Computed values

r2SCAN+rVV10 run on clean ZrN(100) surface, surface Zr atom (bonded to 6 N; 2.3 Å below the surface's top heavy atom; one of 13 alike) finished: minimum bond distance r_min(Zr–N) = 2.29 angstrom, longest Zr–N bond length = 2.34 angstrom